Computed values

- triclinic Bi₄MgO₈ in P1̄, #2, (010) facet, outermost layer half a plane of Bi, subsurface O, from the bulk band edges: HSE electron affinity 3.59 eV
- α-hydrogen iodate, (100) facet, outermost layer O, subsurface H, I and O, from the bulk band edges: HSE ionization potential 7.56 eV
- Ca4GeN4 in P21/c, Ca vacancy, site 4e at 0.35 0.66 0.23: r2SCAN with HSE06 band edges transition level above valence band (-1/-2) 1.16 eV, transition level below conduction band (-1/-2) 1.30 eV
- orthorhombic Cs₂PdSb₂ in Cmcm, #63, (010) facet, outermost layer Cs, subsurface CsSb₂, from the bulk band edges: r2SCAN+rVV10 ionization potential 2.50 eV